crystal, symmetry, theory, average volume per atom [Å³ per atom]
monoclinic Mg5Au4Zn2, "C2/m, monoclinic", r²SCAN, 17.4
tetragonal Sc3Ni2Cu, "P4/mmm, tetragonal", r²SCAN, 16.0
rhombohedral Ag3ThI8, "R-3m, rhombohedral", r2SCAN+rVV10, 36.4
monoclinic NaLu(CO3)2, "C2/c, monoclinic", r²SCAN, 12.1
monoclinic ScAu5, "C2/m, monoclinic", r²SCAN, 17.9
rhombohedral Na4Y3TiS8, "R-3m, rhombohedral", r²SCAN, 21.7
Rb5Ce2Br12, C2/m, r2SCAN+U, 38.6
Ba2Zn4Ga, P21/m, r²SCAN, 25.6